When Na2GeIrO6 (R3) is calculated with r2SCAN, the volume per atom is 11.9 Å³/atom. When Co3FeTi2Si2 (Pn-3m) is calculated with r2SCAN, the volume per atom is 11.6 Å³/atom.